DFT results

Crystal; Space group; Case; Functional; Remark; Fermi contact term for ⁶¹Ni [MHz]
MgO; -; Ni_{Mg}, charge -1, spin 1/2, about D2h symmetry, nucleus: Ni with 6 O at 2.15 to 2.26 Å, part of the defect and with the most spin; HSE06; "transition-metal guests' couplings missed their lab check; much of the isotropic part may be the PAW potential's error; the orbital term is left out, and may be large"; 66.5
3C-SiC; No. 216; Ni_{Si}, 3C polytype, charge -1, spin 3/2, about Td symmetry, nucleus: Ni with 4 C at 1.98 Å, part of the defect and with the most spin; r2SCAN on HSE06 geometries; "transition-metal guests' couplings missed their lab check; much of the isotropic part may be the PAW potential's error; the orbital term is left out, and may be large"; 30.6